* single Mo-for-Al substitution in the surface plane of CoAl(110) with mixed Al/Co termination: RPBE on rescaled rev-vdW-DF2 geometries (remark: the same calculation in rev-vdW-DF2 missed its lab check on pure metals) substitutional energy of Mo at the Al site (μ_Mo and μ_Al from the pure solids) 1.45 eV, impurity segregation energy, E(this site) − E(same site type 4.1 Å deep) -0.18 eV
* Ta in place of one Ir atom 0.7 Å below the stepped Ir(211) surface: BEEF-vdW on rescaled rev-vdW-DF2 geometries (remark: the same calculation in rev-vdW-DF2 missed its lab check on pure metals) substitutional energy of Ta at the Ir site (μ_Ta and μ_Ir from the pure solids) -2.04 eV, impurity segregation energy, E(this site) − E(same site type 4.6 Å deep) -0.05 eV
* S_Al in IrAl(110) (Al/Ir-terminated, site depth 4.4 Å): BEEF-vdW on rescaled rev-vdW-DF2 geometries (remark: the same calculation in rev-vdW-DF2 missed its lab check on pure metals) formation energy of substitutional S on the Al site relative to H$_2$S(g) − H$_2$(g) and Al(s) 4.38 eV
* single Ta-for-Si substitution in the terminating Si plane of CoSi$_2$(111), off-site relaxation of Ta: r²SCAN+rVV10 on rescaled rev-vdW-DF2 geometries (remark: the same calculation in rev-vdW-DF2 missed its lab check on pure metals; the thin clean slab is slightly more stable with its upper planes slid) substitutional energy of Ta at the Si site (μ_Ta and μ_Si from the pure solids) 1.00 eV, impurity segregation energy, E(this site) − E(same site type 6.1 Å deep) 0.34 eV
* Si/Ti-terminated Ti$_5$Si$_3$(0001) with one Ti atom 0.2 Å below the surface replaced by W: RPBE on rescaled rev-vdW-DF2 geometries (remark: the same calculation in rev-vdW-DF2 missed its lab check on pure metals) substitutional energy of W at the Ti site (μ_W and μ_Ti from the pure solids) 0.98 eV, impurity segregation energy, E(this site) − E(same site type 5.1 Å deep) -0.05 eV
* carbon substituted for one silicon atom 2.6 Å beneath the silicon-terminated (011) surface of RhSi with the MnP-type structure, unit cell with b < a < c: BEEF-vdW on rescaled rev-vdW-DF2 geometries (remark: the same calculation in rev-vdW-DF2 missed its lab check on pure metals) ΔE for host + CH$_4$(g) → host with C in place of one Si + 2 H$_2$(g) + Si(s) 4.70 eV, impurity segregation energy, E(this site) − E(same site type 4.2 Å deep) -0.35 eV
* single titanium solute atom on a substitutional site 2.1 Å below the (111) surface of copper: BEEF-vdW on rescaled rev-vdW-DF2 geometries (remark: the same calculation in rev-vdW-DF2 missed its lab check on pure metals) substitutional energy of Ti at the Cu site (μ_Ti and μ_Cu from the pure solids) 0.27 eV, impurity segregation energy, E(this site) − E(same site type 4.1 Å deep) 0.06 eV
* Co/Si-terminated CoSi(100) with one Si atom 3.0 Å below the surface replaced by Al: BEEF-vdW on rescaled rev-vdW-DF2 geometries (remark: the same calculation in rev-vdW-DF2 missed its lab check on pure metals; the clean slab may be magnetic) substitutional energy of Al at the Si site (μ_Al and μ_Si from the pure solids) 0.05 eV
* substitutional I on the Ti site 4.5 Å below the Si-terminated C49-TiSi2(021) surface, axes a < c < b, I relaxes off the site: rev-vdW-DF2 (remark: this method missed its lab check on pure metals; the real surface would probably be partly covered by its own adatoms; a host atom moved far off its site; metastable, as a structure with a displaced host atom lies over 1 eV lower) I_Ti defect formation energy with chemical potentials fixed by gas-phase HI minus ½ H$_2$ for I and the elemental solid for Ti 6.21 eV
* Pt in place of one Si atom 3.1 Å below the Si-terminated PtSi(011) surface, axes b < a < c: RPBE on rescaled rev-vdW-DF2 geometries (remark: the same calculation in rev-vdW-DF2 missed its lab check on pure metals) substitutional energy of Pt at the Si site (μ_Pt and μ_Si from the pure solids) 1.11 eV, impurity segregation energy, E(this site) − E(same site type 5.1 Å deep) 0.03 eV
* single bromine solute atom on a substitutional site 0.7 Å below the (111) surface of molybdenum, off-site relaxation of Br: rev-vdW-DF2 (remark: this method missed its lab check on pure metals) Br_Mo defect formation energy with chemical potentials fixed by gas-phase HBr minus ½ H$_2$ for Br and the elemental solid for Mo -1.16 eV, impurity segregation energy, E(this site) − E(same site type 5.2 Å deep) -4.89 eV
* Mg-substituted Al(111) (one host atom replaced in the top layer): RPBE on rescaled rev-vdW-DF2 geometries (remark: the same calculation in rev-vdW-DF2 missed its lab check on pure metals) substitutional energy of Mg at the Al site (μ_Mg and μ_Al from the pure solids) -0.16 eV, impurity segregation energy, E(this site) − E(same site type 4.7 Å deep) -0.29 eV
* Si in place of one Mo atom 2.3 Å below the Mo/Si-terminated tetragonal MoSi2(110) surface, off-site relaxation of Si: rev-vdW-DF2 (remark: this method missed its lab check on pure metals; metastable, as a structure with a displaced host atom lies lower) substitutional energy of Si at the Mo site (μ_Si and μ_Mo from the pure solids) 3.48 eV, impurity segregation energy, E(this site) − E(same site type 4.6 Å deep) -0.93 eV
* F in place of one Si atom 3.0 Å below the Si-terminated NiSi2(111) surface, F relaxes off the site: rev-vdW-DF2 (remark: this method missed its lab check on pure metals) F_Si defect formation energy with chemical potentials fixed by gas-phase HF minus ½ H$_2$ for F and the elemental solid for Si 1.38 eV, impurity segregation energy, E(this site) − E(same site type 4.6 Å deep) -0.29 eV
* S-substituted W(110) (one host atom replaced in the top layer), off-site relaxation of S: rev-vdW-DF2 (remark: this method missed its lab check on pure metals; metastable, as the impurity lies lower away from the site) formation energy of substitutional S on the W site relative to H$_2$S(g) − H$_2$(g) and W(s) -1.58 eV, impurity segregation energy, E(this site) − E(same site type 4.4 Å deep) -3.66 eV
* single W-for-Al substitution in the surface plane of RhAl(110) with mixed Al/Rh termination: r²SCAN+rVV10 on rescaled rev-vdW-DF2 geometries (remark: the same calculation in rev-vdW-DF2 missed its lab check on pure metals) substitutional energy of W at the Al site (μ_W and μ_Al from the pure solids) 3.21 eV, impurity segregation energy, E(this site) − E(same site type 4.3 Å deep) -0.41 eV
* S-substituted IrSi(011) (Si-terminated, one Si → S, site depth 1.5 Å), shortest axis b, longest axis c, sulfur relaxes out of the lattice site: RPBE on rescaled rev-vdW-DF2 geometries (remark: the same calculation in rev-vdW-DF2 missed its lab check on pure metals) formation energy of substitutional S on the Si site relative to H$_2$S(g) − H$_2$(g) and Si(s) 1.66 eV
* O in place of one Ru atom 2.1 Å below the Ru(0001) surface, O relaxes off the site: rev-vdW-DF2 (remark: this method missed its lab check on pure metals) formation energy of substitutional O on the Ru site relative to H$_2$O(g) − H$_2$(g) and Ru(s) 3.62 eV, impurity segregation energy, E(this site) − E(same site type 4.2 Å deep) -0.16 eV
* Mg_Al in Al$_3$Sc(111) (Al/Sc-terminated, site depth 2.5 Å): BEEF-vdW on rescaled rev-vdW-DF2 geometries (remark: the same calculation in rev-vdW-DF2 missed its lab check on pure metals) substitutional energy of Mg at the Al site (μ_Mg and μ_Al from the pure solids) 0.67 eV, impurity segregation energy, E(this site) − E(same site type 4.9 Å deep) 0.07 eV
* one gallium atom replacing titanium at a lattice site 1.3 Å below the terminating aluminum layer of the gamma-phase TiAl (110) surface, indices in the basis of the four-atom cell's lattice vectors: RPBE on rescaled rev-vdW-DF2 geometries (remark: the same calculation in rev-vdW-DF2 missed its lab check on pure metals) reaction energy of Ga-for-Ti substitution by GaH$_3$ gas, with 3/2 H$_2$(g) and solid Ti as by-products -1.28 eV, impurity segregation energy, E(this site) − E(same site type 4.2 Å deep) -0.19 eV
* B in place of one Al atom 2.8 Å below the Al-terminated RuAl(100) surface: RPBE on rescaled rev-vdW-DF2 geometries (remark: the same calculation in rev-vdW-DF2 missed its lab check on pure metals) reaction energy of B-for-Al substitution by BH$_3$ gas, with 3/2 H$_2$(g) and solid Al as by-products 1.55 eV, impurity segregation energy, E(this site) − E(same site type 5.8 Å deep) 0.27 eV
* single C-for-Si substitution in the terminating Si plane of TaSi$_2$(10$\bar{1}$2): rev-vdW-DF2 (remark: this method missed its lab check on pure metals) ΔE for host + CH$_4$(g) → host with C in place of one Si + 2 H$_2$(g) + Si(s) 3.20 eV, impurity segregation energy, E(this site) − E(same site type 4.2 Å deep) -0.89 eV
* Ta substituting for W in amorphous W$_4$N, avg. over sites: DFT-r2SCAN (remark: not checked against measurements; a learned potential made the glass) site-substitution energy against elemental bulk Ta and W -0.48 eV
* B in place of one Si atom 0.4 Å below the Si-terminated ZrSi2(021) surface, axes c < a < b, B relaxes off the site: rev-vdW-DF2 (remark: this method missed its lab check on pure metals) reaction energy of B-for-Si substitution by BH$_3$ gas, with 3/2 H$_2$(g) and solid Si as by-products 0.24 eV, impurity segregation energy, E(this site) − E(same site type 5.3 Å deep) -0.53 eV
* O in place of one Al atom 2.1 Å below the Al/Ni-terminated NiAl(110) surface, O relaxes off the site: RPBE on rescaled rev-vdW-DF2 geometries (remark: the same calculation in rev-vdW-DF2 missed its lab check on pure metals; metastable, as the impurity lies over 1 eV lower away from the site) formation energy of substitutional O on the Al site relative to H$_2$O(g) − H$_2$(g) and Al(s) 3.71 eV, impurity segregation energy, E(this site) − E(same site type 4.2 Å deep) -0.11 eV
* Mg substituting for Ta in amorphous TaN, avg. over sites: RPBE on r²SCAN geometries (remark: not checked against measurements; a learned potential made the glass) site-substitution energy against elemental bulk Mg and Ta 0.40 eV
* O-substituted Al$_3$Ta(110) (Al-terminated, one Al → O, site depth 1.1 Å), off-site relaxation of O: r²SCAN+rVV10 on rescaled rev-vdW-DF2 geometries (remark: the same calculation in rev-vdW-DF2 missed its lab check on pure metals; metastable, as a structure with a displaced host atom lies lower) formation energy of substitutional O on the Al site relative to H$_2$O(g) − H$_2$(g) and Al(s) 1.17 eV, impurity segregation energy, E(this site) − E(same site type 4.0 Å deep) -1.13 eV
* Ni/Si-terminated NiSi(111) with one Si atom 0.3 Å below the surface replaced by Cl, shortest axis b, longest axis c, chlorine relaxes out of the lattice site: RPBE on rescaled rev-vdW-DF2 geometries (remark: the same calculation in rev-vdW-DF2 missed its lab check on pure metals) Cl_Si defect formation energy with chemical potentials fixed by gas-phase HCl minus ½ H$_2$ for Cl and the elemental solid for Si 0.32 eV, impurity segregation energy, E(this site) − E(same site type 4.9 Å deep) -3.18 eV
* RuSi(110) (CsCl prototype, Ru/Si termination) with Ga on one Si site 2.1 Å deep: rev-vdW-DF2 (remark: this method missed its lab check on pure metals) reaction energy of Ga-for-Si substitution by GaH$_3$ gas, with 3/2 H$_2$(g) and solid Si as by-products -0.85 eV, impurity segregation energy, E(this site) − E(same site type 4.2 Å deep) 0.16 eV
* B in place of one Si atom 4.1 Å below the Si-terminated NbSi2(10-12) surface: BEEF-vdW on rescaled rev-vdW-DF2 geometries (remark: the same calculation in rev-vdW-DF2 missed its lab check on pure metals) reaction energy of B-for-Si substitution by BH$_3$ gas, with 3/2 H$_2$(g) and solid Si as by-products 0.80 eV
* single germanium solute atom on a substitutional site 1.2 Å below the (110) surface of rhodium: BEEF-vdW on rescaled rev-vdW-DF2 geometries (remark: the same calculation in rev-vdW-DF2 missed its lab check on pure metals) substitutional energy of Ge at the Rh site (μ_Ge and μ_Rh from the pure solids) -1.20 eV, impurity segregation energy, E(this site) − E(same site type 5.2 Å deep) -0.39 eV
* single gallium solute atom on a substitutional site 3.9 Å below the (100) surface of palladium: rev-vdW-DF2 (remark: this method missed its lab check on pure metals) reaction energy of Ga-for-Pd substitution by GaH$_3$ gas, with 3/2 H$_2$(g) and solid Pd as by-products -3.59 eV